First-principles data

[DFT (PBEsol)] rhombohedral Al3B2P3As2 (space group R3m, No. 160), -1.5% (0001) biaxial strain: strain energy Es = 4.998 meV/atom, average in-plane stress (σxx + σyy)/2 (tensile > 0) = -3.098 GPa
[GFN1-xTB (tight binding)] orthorhombic GeSi2 (space group Imma, No. 74), +1% [010] uniaxial strain: strain energy Es = 0.791 meV/atom, uniaxial stress σ (positive in tension) = 1.108 GPa
[DFT (PBEsol)] TaNbAsP (space group Pc), +0.5% biaxial strain in the (010) plane: strain energy Es = 1.137 meV/atom, average in-plane stress (σxx + σyy)/2 (tensile > 0) = 2.212 GPa
[MACE-MPA-0 (machine-learned potential)] chalcopyrite CdSiAs2 (space group I-42d, No. 122), shear strain of +1.5% between the [110] and [001] directions: strain energy Es = 0.572 meV/atom, shearing stress = 0.493 GPa
[MACE-MPA-0+D3(BJ) (machine-learned potential)] ThSe2Cl2 (space group C2/m), -3% biaxial strain in the (001) plane: strain energy Es = 12.27 meV/atom, average in-plane stress (σxx + σyy)/2 (tensile > 0) = -2.353 GPa
[DFT (r2SCAN)] Li2PtO3 (space group C2/m), +0.75% uniaxial strain along [100]: strain energy Es = 0.290 meV/atom, uniaxial stress σ (positive in tension) = 1.342 GPa
[SevenNet-0 (machine-learned potential)] CsBrF2 (space group Pnnm), +1.5% biaxial strain in the (010) plane, other dimensions held (remark: doubtful: it relaxed to a cell whose proportions differ from the given one's by over 8%): strain energy Es = 1.045 meV/atom, average in-plane stress (σxx + σyy)/2 (tensile > 0) = 0.354 GPa
[DFT (PBEsol)] trigonal GaBP2 (space group P3m1, No. 156), +0.8% (10-10) biaxial strain: strain energy Es = 1.583 meV/atom, average in-plane stress (σxx + σyy)/2 (tensile > 0) = 2.211 GPa
[SOGGA] monoclinic CdZn3Se2Te2 (space group Pm, No. 6), -3.6% (010) biaxial strain: strain energy Es = 21.20 meV/atom, average in-plane stress (σxx + σyy)/2 (tensile > 0) = -3.465 GPa
[CHGNet 0.3.0 (machine-learned potential)] rhombohedral Al4C3 (space group R-3m), -3% uniaxial strain along [1-100]: strain energy Es = 5.404 meV/atom, uniaxial stress σ (positive in tension) = -4.992 GPa
[PET-MAD-S 1.6 (machine-learned potential)] tetragonal Li2RaGeSe4 (space group I-42m, No. 121), +0.8% (001) biaxial strain: strain energy Es = 0.514 meV/atom, average in-plane stress (σxx + σyy)/2 (tensile > 0) = 0.368 GPa
[DFT (PBEsol)] hexagonal SiGe (space group P-6m2, No. 187), +0.5% (0001) biaxial strain: strain energy Es = 0.655 meV/atom, average in-plane stress (σxx + σyy)/2 (tensile > 0) = 0.995 GPa
[PET-OMat-S (machine-learned potential)] tetragonal TaMoVCrC2 (space group P4mm, No. 99), +2% strain along [110], no Poisson relaxation: strain energy Es = 7.304 meV/atom, uniaxial stress σ (positive in tension) = 9.691 GPa
[r²SCAN+D3(BJ)] 1T-HfSe2 (space group P-3m1, No. 164), shear strain of +1.2% between the [1-100] and [11-20] directions: strain energy Es = 0.581 meV/atom, shearing stress = 0.620 GPa
[PET-MAD-S 1.6 (machine-learned potential)] chalcopyrite CuTlTe2, -0.5% (001) biaxial strain: strain energy Es = 0.233 meV/atom, average in-plane stress (σxx + σyy)/2 (tensile > 0) = -0.238 GPa
[DFT (PBEsol)] BaSrPb4Te6 (space group C2/m), -3.6% uniaxial strain along [010]: strain energy Es = 5.747 meV/atom, uniaxial stress σ (positive in tension) = -1.413 GPa
[DFT (r2SCAN)] rhombohedral Ga3Al2PAs4 (space group R3m, No. 160), -0.8% [11-20] uniaxial strain: strain energy Es = 0.565 meV/atom, uniaxial stress σ (positive in tension) = -1.020 GPa
[AM05] wurtzite SiC, shear strain of +1.2% between the [11-20] and [1-100] directions: strain energy Es = 0.911 meV/atom, shearing stress = 2.358 GPa
[PBEsol+D3(BJ)-ATM] hexagonal ScInS2 (space group P6_3/mmc, No. 194), -3% (0001) biaxial strain: strain energy Es = 14.56 meV/atom, average in-plane stress (σxx + σyy)/2 (tensile > 0) = -3.972 GPa
[AM05+U] Cu3VS3Se (space group R3m), +1.5% uniaxial strain along [11-20]: strain energy Es = 0.700 meV/atom, uniaxial stress σ (positive in tension) = 0.774 GPa
[DFT (PBEsol)] PtS (space group P42/mmc), +2% uniaxial strain along [100], other dimensions held: strain energy Es = 4.698 meV/atom, uniaxial stress σ (positive in tension) = 4.055 GPa
[EAM (force field)] tetragonal Ti2Ag (space group I4/mmm, No. 139), -1% [001] uniaxial strain: strain energy Es = 0.273 meV/atom, uniaxial stress σ (positive in tension) = -0.472 GPa
[vdW-DF3-opt1] tetragonal Cu2AlBSe4 (space group I-4, No. 82), -3% [001] uniaxial strain: strain energy Es = 3.621 meV/atom, uniaxial stress σ (positive in tension) = -1.856 GPa
[DFT (r2SCAN)] hexagonal Y3CuSnS7 (space group P6_3, No. 173), +3% (0001) biaxial strain: strain energy Es = 10.87 meV/atom, average in-plane stress (σxx + σyy)/2 (tensile > 0) = 2.599 GPa
[DFT (r2SCAN)] tetragonal Ga2Te5 (space group I4/m, No. 87), +2.25% [100] uniaxial strain: strain energy Es = 1.840 meV/atom, uniaxial stress σ (positive in tension) = 0.788 GPa
[PET-MAD-S 1.6 (machine-learned potential)] tetragonal Ti3Pd5 (space group P4/mmm, No. 123), (110) biaxial strain, ε∥ = +1.6%, ε⊥ = 0: strain energy Es = 8.682 meV/atom, average in-plane stress (σxx + σyy)/2 (tensile > 0) = 5.413 GPa
[MACE-MPA-0+D3(BJ) (machine-learned potential)] trigonal ZrSn2S4Se2 (space group P3m1, No. 156), +1.5% [11-20] uniaxial strain: strain energy Es = 1.759 meV/atom, uniaxial stress σ (positive in tension) = 1.615 GPa
[DFT (PBEsol)] monoclinic Be2Sn2P3As (space group C2, No. 5), -1.2% (001) biaxial strain: strain energy Es = 2.737 meV/atom, average in-plane stress (σxx + σyy)/2 (tensile > 0) = -1.838 GPa
[PET-MAD-S 1.6+D3(BJ) (machine-learned potential)] tetragonal BeCdSe2 (space group P-4m2, No. 115), +0.5% (001) biaxial strain: strain energy Es = 0.266 meV/atom, average in-plane stress (σxx + σyy)/2 (tensile > 0) = 0.384 GPa
[EAM (force field)] tetragonal Ti8Mo2NiPt (space group I4/mmm, No. 139), (100) biaxial strain, ε∥ = +1.5%, ε⊥ = 0: strain energy Es = 7.016 meV/atom, average in-plane stress (σxx + σyy)/2 (tensile > 0) = 4.371 GPa
[WC] chalcopyrite CuInS2 (space group I-42d, No. 122), -3% (100) biaxial strain: strain energy Es = 9.277 meV/atom, average in-plane stress (σxx + σyy)/2 (tensile > 0) = -2.337 GPa
[DFT (PBEsol)] tetragonal NaCuC2 (space group P4/mmm, No. 123), -1% (110) biaxial strain: strain energy Es = 2.799 meV/atom, average in-plane stress (σxx + σyy)/2 (tensile > 0) = -2.713 GPa